compound  space group  system  functional  remark  result
c-silicon  -  F$_\text{i}$, charge -1, atom: F with 10 Si at 2.31 to 2.77 Å, part of the defect  r2SCAN ΔSCF  such values missed their lab check, which had only other elements; one k-point can split like atoms by about 0.3 eV  core-level F 1s binding-energy shift (relative to interstitial F at charge +1) -5.49 eV; initial-state part of the F 1s shift (relative to interstitial F at charge +1) -4.52 eV; final-state (screening) part of the F 1s shift (relative to interstitial F at charge +1) -0.97 eV
amorphous Si$_3$N$_4$ with NH$_2$ and NH surface densities of 4.3 and 4.3 nm⁻²  -  etch step (*N)2(*NH)Si(NH2) + HF(g) + HF(g) → (*N)(*NH)SiF(NH2) + *NH + HF(g) (HF breaking the Si-N back bond (to *N), with a second HF as the proton's relay), at the Si that starts bonded to N at 1.71, N at 1.71, N at 1.81 and N at 1.85 Å, whose 1.81 Å bond breaks, 1.16 nm² cell  RPBE//r2SCAN+rVV10  r2SCAN+rVV10 missed its lab check on barriers; a higher saddle may lie on the way; its edge-sharing tetrahedra may be unusually reactive; one patch of a glass that a learned potential made; one site of one small amorphous model; the surface is metastable, as it has a lower form  transition-state energy (relative to the separated reactants) 0.49 eV; reverse barrier (from the adsorbed products) 1.36 eV
reaction Ti(CH3CH(CH3)O)3(NH3)* → Ti(CH3CH(CH3)O)3(NH2)* + H* on N/Ti-terminated TiN(100)  -  -  rev-vdW-DF2  this method puts whole depositions too far uphill  reaction energy (each species adsorbed separately) -0.72 eV
MeSH adsorbed on bare θ-TaN(0001), ending in Ta  -  coverage 1.12 per nm², reacted: split into CH3S (on Ta) and H (on Ta), 1 S-H bond opened  rev-vdW-DF2  the same calculation in r2SCAN+rVV10 missed its lab check; the surface is metastable, as it has a lower form; other products may be lower  reactive adsorption energy from the gas (negative if exothermic) -4.32 eV
two-atom system of uncharged P and W in free space  -  lowest electronic state found, head-on collision, by centre-of-mass energy  scalar-relativistic r2SCAN  not checked against measurements; lacks spin-orbit coupling, which matters here  distance of closest approach (at 1 eV) 1.677 Å; distance of closest approach (at 3 eV) 1.624 Å; distance of closest approach (at 10 eV) 1.496 Å; distance of closest approach (at 30 eV) 1.303 Å; distance of closest approach (at 100 eV) 1.041 Å; distance of closest approach (at 300 eV) 0.806 Å
BAs  F-43m  slip by 1/6[11-2] on (111), in the glide set, under 2% compressive biaxial strain in the plane  HSE06 on r2SCAN geometries  not checked against measurements  unstable stacking fault energy (relaxed only along the normal) 2826 mJ/m²; fault energy after the whole slip (relaxed only along the normal) 7.5 mJ/m²
reduced-density amorphous InGaZnO$_4$ (ρ = 4.75 g cm⁻³)  -  O atom (bonded to 1 In and 3 Zn; 2.75 Å from the defect) at an O vacancy holding two H (charge 0; as two H on metals; the missing O was bonded to 1 Ga and 2 Zn; nearest metals Ga at 1.8 Å, Zn at 2.0 Å, Zn at 2.8 Å, In at 2.9 Å and Ga at 3.7 Å)  DFT-r2SCAN  not checked against measurements; a learned potential made the glass; with the core hole its sign may differ  initial-state O 1s binding-energy shift (relative to its element's mean in the defect-free film) 0.06 eV; initial-state O 1s binding-energy shift (relative to the same atom without the defect) 0.03 eV
reaction MoO(EtCp)* → MoO* + (EtCp)* on Mo(110)  -  -  r2SCAN+rVV10//rev-vdW-DF2  the same calculation in rev-vdW-DF2 missed its lab check; the saddle has no imaginary mode on a rigid slab  activation barrier from the adsorbed reactant 0.91 eV